First-principles data

The (110) surface of Cu3SrGe2 (space group C2/m, No. 12) (7.8 Å thick film) was studied in r²SCAN, where its D(E) averaged from about 0.2 eV below to about 0.2 eV above EF equals 0.439 states/eV per atom.
Within LDA, the (101) surface of PdSn4 (space group P4/nbm) (8.5 Å film) is found to have a D(E) averaged from about 0.2 eV below to about 0.2 eV above EF of 0.372 states/eV per atom.
Within LDA, BiZnCu (space group F-43m, No. 216) is found to have a D(E) averaged from about 0.2 eV below to about 0.2 eV above EF of 0.342 states/eV per atom and a mean carrier speed at the Fermi energy of 10.44 10⁵ m/s.
Within HSE06, the (10-10) surface of Os2B3 (space group P63/mmc) (7.6 Å film) is found to have a D(E) averaged from about 0.2 eV below to about 0.2 eV above EF of 0.237 states/eV per atom.
Rh2Mg2Si (space group P4/mbm, No. 127) was studied in LDA, where its D(E) averaged from about 0.2 eV below to about 0.2 eV above EF equals 0.464 states/eV per atom.
Within PBEsol, ScHf2Rh4Zn (space group R-3m) is found to have a D(E) averaged from about 0.2 eV below to about 0.2 eV above EF of 0.595 states/eV per atom.
Within MGGAC, PbCa (space group P4/mmm, No. 123) is found to have a D(E) averaged from about 0.2 eV below to about 0.2 eV above EF of 0.329 states/eV per atom.
Within PBEsol, the (11-20) surface of Sn3ZnAu3 (space group R-3, No. 148) (7.9 Å thick film) (remark: doubtful) is found to have a D(E) averaged from about 0.2 eV below to about 0.2 eV above EF of 0.382 states/eV per atom.
The (101) surface of ZnTi5Sb2 (space group I4/mcm, No. 140) (4.6 Å thick film) was studied in r²SCAN, where its D(E) averaged from about 0.2 eV below to about 0.2 eV above EF equals 1.185 states/eV per atom.
Ag3Pd5 (space group Fmmm, No. 69) was studied in TM, where its D(E) averaged from about 0.2 eV below to about 0.2 eV above EF equals 0.759 states/eV per atom.
The (101) surface of BiAu3Mg2 (space group P4/mmm, No. 123) (15.8 Å thick film) was studied in optB88-vdW, where its D(E) averaged from about 0.2 eV below to about 0.2 eV above EF equals 0.380 states/eV per atom.
Within LDA, LaCaO4 (space group Cm, No. 8) is found to have a D(E) averaged from about 0.2 eV below to about 0.2 eV above EF of 0.993 states/eV per atom.
Within r²SCAN, the (010) surface of Au2Pd2Ca7 (space group Imm2, No. 44) (15.2 Å thick film) is found to have a D(E) averaged from about 0.2 eV below to about 0.2 eV above EF of 0.546 states/eV per atom.
The (110) surface of NiIrScMg (space group F-43m, No. 216) (6.6 Å thick film) was studied in vdW-DF3-opt2, where its D(E) averaged from about 0.2 eV below to about 0.2 eV above EF equals 0.516 states/eV per atom.
CoRu3WSi5 (space group P4mm, No. 99) was studied in r2SCAN+rVV10, where its D(E) averaged from about 0.2 eV below to about 0.2 eV above EF equals 0.452 states/eV per atom.
Within PBEsol, the (001) surface of CuAu2 (space group I4/mmm, No. 139) (11.4 Å thick film) (remark: doubtful) is found to have a D(E) averaged from about 0.2 eV below to about 0.2 eV above EF of 0.264 states/eV per atom.
The (101) surface of Sn4CuCo (space group P4/mmm, No. 123) (3.6 Å thick film) was studied in HSE06, where its D(E) averaged from about 0.2 eV below to about 0.2 eV above EF equals 0.464 states/eV per atom, its spin polarization near EF equals 9.09 % and its highest spin magnetic moment among all atomic sites equals 2.033 μ_B.
The (11-20) surface of AlB2-type tantalum diboride (space group P6/mmm, No. 191) (6.2 Å thick film) was studied in PBEsol, where its D(E) averaged from about 0.2 eV below to about 0.2 eV above EF equals 0.226 states/eV per atom.
The (100) surface of LaRhAsO (space group P4/nmm) (4.1 Å film) was studied in HSE06, where its D(E) averaged from about 0.2 eV below to about 0.2 eV above EF equals 0.697 states/eV per atom.
The (101) surface of ZnCr4V5 (space group P4/mmm, No. 123) (8.6 Å thick film) was studied in HSE12s, where its D(E) averaged from about 0.2 eV below to about 0.2 eV above EF equals 0.541 states/eV per atom.
Within HSE06, the (001) surface of RhTi2 (space group I4/mmm, No. 139) (9.7 Å thick film) is found to have a D(E) averaged from about 0.2 eV below to about 0.2 eV above EF of 1.007 states/eV per atom.
Within r2SCAN+rVV10, Zn2Pd3Nb (space group P4/mmm, No. 123) is found to have a D(E) averaged from about 0.2 eV below to about 0.2 eV above EF of 0.372 states/eV per atom.
The (11-20) surface of ZnIr3 (space group P-6m2, No. 187) (6.8 Å thick film) was studied in r²SCAN, where its D(E) averaged from about 0.2 eV below to about 0.2 eV above EF equals 1.276 states/eV per atom.
Within HISS, the (100) surface of NiCo2TiSi2 (space group Pmn2_1, No. 31) (7.2 Å thick film) is found to have a D(E) averaged from about 0.2 eV below to about 0.2 eV above EF of 0.227 states/eV per atom.
The (110) surface of Ir2TaZr (space group P4/mmm, No. 123) (8.4 Å thick film) was studied in optB88-vdW, where its D(E) averaged from about 0.2 eV below to about 0.2 eV above EF equals 0.909 states/eV per atom.
Within PBEsol, a (100)-oriented film of Sc5GeS5 (roughly 11 angstroms thick, using the ordered phase's crystallographic axes, outermost scandium atoms replaced by indium) is found to have a D(E) averaged from about 0.2 eV below to about 0.2 eV above EF of 0.127 states/eV per atom.
The (110) surface of AgAuSc (space group I4mm, No. 107) (9.9 Å thick film) was studied in r²SCAN, where its D(E) averaged from about 0.2 eV below to about 0.2 eV above EF equals 0.568 states/eV per atom.
Within optB88-vdW, the (100) surface of CuPd7As2 (space group I4/mmm, No. 139) (4.0 Å thick film) (remark: doubtful) is found to have a D(E) averaged from about 0.2 eV below to about 0.2 eV above EF of 0.412 states/eV per atom.
Within PBEsol, a (110)-oriented film of In4ZnCa5 (≈8-Å-thick layer) is found to have a D(E) averaged from about 0.2 eV below to about 0.2 eV above EF of 0.748 states/eV per atom.
Within PBEsol, the (11-20) surface of RuLa2Si (space group R3m, No. 160) (4.2 Å thick film) is found to have a D(E) averaged from about 0.2 eV below to about 0.2 eV above EF of 1.314 states/eV per atom.
Within optPBE-vdW, the (001) surface of Ga2ZnSr (space group Cmcm, No. 63) (10.1 Å thick film) is found to have a D(E) averaged from about 0.2 eV below to about 0.2 eV above EF of 0.712 states/eV per atom.
NpIr2Si2 (space group P4/nmm) was studied in PBEsol (remark: not the ground state), where its D(E) averaged from about 0.2 eV below to about 0.2 eV above EF equals 1.864 states/eV per atom, its spin polarization near EF equals 74.59 % and its highest spin magnetic moment among all atomic sites equals 3.306 μ_B.